Simulation summary

Compound, Space group, Case, Theory, Remark, Result
silicon-II, -, -, DFT (PBE), -, density of states within about 0.2 eV of the Fermi energy 0.357 states/eV per atom; mean magnitude of the group velocity on the Fermi surface 12.54 10⁵ m/s
copper germanium telluride, "Imm2, no. 44", -, DFT (PBE), -, density of states within about 0.2 eV of the Fermi energy 0.177 states/eV per atom
indium suboxide, "Pn-3m, no. 224", -, r2SCAN+D3(BJ), -, density of states within about 0.2 eV of the Fermi energy 0.437 states/eV per atom; elastic tensor component C11 88.71 GPa; elastic tensor component C12 52.49 GPa; elastic tensor component C44 -10.46 GPa
TiZr2HfN4, "C2/m, no. 12", -, vdW-DF-cx, -, density of states within about 0.2 eV of the Fermi energy 0.370 states/eV per atom
W2PtNi, Pmmm, -, DFT (PBE), -, density of states within about 0.2 eV of the Fermi energy 0.824 states/eV per atom; mean magnitude of the group velocity on the Fermi surface 3.466 10⁵ m/s
CuAl, "R-3m, no. 166", -, LAK, -, density of states within about 0.2 eV of the Fermi energy 0.307 states/eV per atom; mean magnitude of the group velocity on the Fermi surface 9.496 10⁵ m/s
Hf4N3, "I4/mmm, no. 139", "+1% biaxial strain in the (001) plane, other dimensions held", DFT (PBEsol), -, "density of states within about 0.2 eV of the Fermi energy 0.446 states/eV per atom; energy relative to the unstrained structure 4.647 meV atom⁻¹; average in-plane normal stress (+ tensile, − compressive) 5.551 GPa"
MoFeAl, I4mm, -, RPBE, -, density of states within about 0.2 eV of the Fermi energy 0.762 states/eV per atom; mean magnitude of the group velocity on the Fermi surface 2.808 10⁵ m/s
PdFeSi4, "R-3m, no. 166", -, DFT (PBEsol), -, density of states within about 0.2 eV of the Fermi energy 0.397 states/eV per atom
PbSn2Si, "Pmm2, no. 25", +0.75% biaxial strain in the (001) plane, LAK, doubtful, density of states within about 0.2 eV of the Fermi energy 0.084 states/eV per atom
copper dialuminide, "Cmmm, no. 65", -, PW91, -, density of states within about 0.2 eV of the Fermi energy 0.351 states/eV per atom
Nb2Zr7, "P-6m2, no. 187", -, DFT (r2SCAN), -, density of states within about 0.2 eV of the Fermi energy 1.110 states/eV per atom
WZr2HfC4, "Cm, no. 8", -0.5% uniaxial strain along [001], DFT (PBE), -, density of states within about 0.2 eV of the Fermi energy 0.292 states/eV per atom
Zn2PH, P-6m2, on the lattice of Zn2PF, r2SCAN+D3(BJ), -, density of states within about 0.2 eV of the Fermi energy 0.025 states/eV per atom
BiRuO3, R3m, -, DFT (PBE), -, density of states within about 0.2 eV of the Fermi energy 0.522 states/eV per atom; DOS spin polarization near EF -40.38 %; maximum local spin moment 0.658 μB
niobium dioxide, "Fm-3m, no. 225", -, DFT (PBE), -, density of states within about 0.2 eV of the Fermi energy 1.143 states/eV per atom; mean magnitude of the group velocity on the Fermi surface 1.937 10⁵ m/s
CdCo3N, "Pm-3m, no. 221", -, WC, -, density of states within about 0.2 eV of the Fermi energy 0.906 states/eV per atom; DOS spin polarization near EF -42.84 %; maximum local spin moment 1.008 μB
AgTi2, "I4/mmm, no. 139", at 1.5 GPa, DFT (PBEsol), "doubtful: the average over energy may be far from the value at the Fermi level itself, and can even change the other way", density of states within about 0.2 eV of the Fermi energy 0.693 states/eV per atom
Cu3Au-type InLa3, -, -, DFT (r2SCAN), -, density of states within about 0.2 eV of the Fermi energy 1.395 states/eV per atom; mean magnitude of the group velocity on the Fermi surface 2.911 10⁵ m/s; modulus of rigidity (Hill average) 18.54 GPa; Hill-averaged Young's modulus 48.18 GPa; elastic tensor component C11 59.01 GPa; elastic tensor component C12 30.50 GPa
AgTiS2, R3m, -, DFT (PBEsol), -, density of states within about 0.2 eV of the Fermi energy 0.522 states/eV per atom; mean magnitude of the group velocity on the Fermi surface 3.626 10⁵ m/s
VFeO3, "R3c, no. 161", +1.5% biaxial strain in the (0001) plane, DFT (r2SCAN), -, "density of states within about 0.2 eV of the Fermi energy 0.910 states/eV per atom; DOS spin polarization near EF 7.64 %; maximum local spin moment 3.885 μB; energy relative to the unstrained structure 4.791 meV atom⁻¹; average in-plane normal stress (+ tensile, − compressive) 5.219 GPa"
rock-salt indium arsenide, -, -, DFT (PBE), -, density of states within about 0.2 eV of the Fermi energy 0.606 states/eV per atom; mean magnitude of the group velocity on the Fermi surface 8.131 10⁵ m/s; energy relative to wurtzite 181.0 meV atom⁻¹
CdZrNi2In, Cmmm, -0.5% uniaxial strain along [001], DFT (r2SCAN), -, density of states within about 0.2 eV of the Fermi energy 0.547 states/eV per atom
PbGe7, "P3m1, no. 156", -, DFT (PBE), -, density of states within about 0.2 eV of the Fermi energy 0.140 states/eV per atom
InAg, "P-6m2, no. 187", -, AM05, -, density of states within about 0.2 eV of the Fermi energy 0.273 states/eV per atom; mean magnitude of the group velocity on the Fermi surface 11.73 10⁵ m/s
VCrSe4, "Cmmm, no. 65", at 5 GPa, DFT (LDA), -, density of states within about 0.2 eV of the Fermi energy 0.846 states/eV per atom; DOS spin polarization near EF 13.02 %; maximum local spin moment 1.353 μB
ReMoS2Se2, "P3m1, no. 156", -, rev-vdW-DF2, -, density of states within about 0.2 eV of the Fermi energy 0.489 states/eV per atom
CoMo2S4, "C2/m, no. 12", -, DFT (r2SCAN), -, density of states within about 0.2 eV of the Fermi energy 0.390 states/eV per atom
Hg3SSe2, "P-3m1, no. 164", on the lattice of Cd3SSe2, DFT (LDA), doubtful, density of states within about 0.2 eV of the Fermi energy 0.437 states/eV per atom
NiAuB, "Pmn21, no. 31", on the lattice of PdNiB, DFT (PBE), -, density of states within about 0.2 eV of the Fermi energy 0.226 states/eV per atom
CuTa, "C2/m, no. 12", -, DFT (PBE), -, density of states within about 0.2 eV of the Fermi energy 0.739 states/eV per atom
InNi2Sb, "Immm, no. 71", -, WC, -, density of states within about 0.2 eV of the Fermi energy 0.560 states/eV per atom; mean magnitude of the group velocity on the Fermi surface 4.821 10⁵ m/s